First-principles data

With transition-state theory on rev-vdW-DF2//r²SCAN+rVV10 (no better than guessing on published processes), we obtain for the initial uptake of RuO4 after the inhibitor bis(dimethylamino)dimethylsilane (100 Pa; a full layer wherever it stays) on bare Cu(111) versus methylated amorphous SiO2 (a model of SiOCH), with 2.8 Si-CH3 and 1.4 OH per nm² (precursor at 10 Pa) (remark: this method missed its lab check on sticking probabilities; first steps on ideal surfaces, not a film's selectivity; one patch of a glass that a learned potential made; the limits are for a further step that takes 1 s or no time; the slab may have a lower form; this approach missed its lab check on selectivity; uptake on Cu(111) may be too high; uptake on SiOCH may be too low) a minimum log10 ratio of the uptake rate on Cu(111) to that on SiOCH at 150 °C of 1.1, a minimum log10 ratio of the uptake rate on Cu(111) to that on SiOCH at 250 °C of 1.5, a minimum log10 ratio of the uptake rate on Cu(111) to that on SiOCH at 350 °C of 1.7, an upper limit of log10 of the uptake rate on Cu(111) over that on SiOCH at 150 °C of 4.3, an upper limit of log10 of the uptake rate on Cu(111) over that on SiOCH at 250 °C of 6.7 and an upper limit of log10 of the uptake rate on Cu(111) over that on SiOCH at 350 °C of 8.3.